First-principles data

Calculations on the (101) surface of AlTa8IO25 (I-4) with DFT (r2SCAN) yield a γ$_{surf}$ of 0.80 J/m².
With DFT (r2SCAN), we obtain for the (11-20) surface of CaO (P63/mmc) a γ$_{surf}$ of 0.88 J/m². When CaO (Fm-3m) is measured, the mean surface energy is 1.3 J/m².
With r2SCAN+rVV10, we obtain for the (100) surface of Cs4Ba3Bi(CO3)4SeF3 (Pmm2) a γ$_{surf}$ of 0.30 J/m².
Calculations on the (100) facet of NiAlSi (P4/nmm, tetragonal) (spin-unpolarized) with DFT (r2SCAN) yield a γ$_{surf}$ of 1.66 J/m².
With DFT (r2SCAN), we obtain for the (111) facet of RhSbTe (P2$_1$3, cubic) (remark: may be polar) a γ$_{surf}$ of 1.13 J/m².
Calculations on the (010) facet of ZnCoS$_2$ (Pmc2$_1$, orthorhombic) with DFT (r2SCAN) yield a γ$_{surf}$ of 0.51 J/m².
Calculations on the (203) facet of NaSr$_2$MgRe$_2$O$_9$ (P4/mmm, tetragonal) with DFT (r2SCAN) yield a γ$_{surf}$ of 1.01 J/m².
With DFT (r2SCAN), we obtain for the (10-12) surface of MoOs4B5 (P-6m2) a γ$_{surf}$ of 3.34 J/m².